Computed values

Compound & Case & Theory & Remark & Initial-state Ga 1s binding-energy shift (relative to its element's mean in the defect-free film) [eV] & Initial-state Ga 1s binding-energy shift (relative to the same atom without the defect) [eV] \\
\hline
amorphous phase of In-Ga-Zn-O with 1:3:2 cation stoichiometry & Ga atom (neighbours O at 1.84, 1.88, 2.05 and 2.08 Å; H at 1.63 Å; nearest metal Zn at 2.89 Å; 1.63 Å from the defect) at an O vacancy holding two H (charge 0; as two H on metals; the missing O was bonded to 2 Ga and 2 Zn; nearest metals Zn at 1.9 Å, Ga at 2.0 Å, Ga at 2.1 Å, Zn at 2.4 Å and Zn at 3.4 Å) & r2SCAN & not checked against measurements; a learned potential made the glass; with the core hole its sign may differ & 0.14 & 0.13 \\